Computed values

Q: What does r2SCAN meta-GGA give for Ag4TaVP2O12 in #8?
A: The electron effective mass is 3.90 mₑ.